r2SCAN+rVV10 run on P21/c Hf0.5Zr0.5O2 with 3.12% of the cations replaced by C, cell and ions relaxed to zero stress, single Zr16Hf15CO64 SQS cell finished: mean Z* of C = 2.65 e, mean Z* of Hf = 5.13 e, mean Z* of Zr = 5.25 e, mean Z* of O = -2.56 e
r2SCAN+rVV10 run on t-phase ZrO2 (space group P42/nmc) with 3.12 cation% C, cell and ions relaxed to zero stress, single Zr31CO64 SQS cell (remark: the cell is held, and may deform if free) finished: mean Z* of C = 2.66 e, mean Z* of Zr = 5.43 e, mean Z* of O = -2.67 e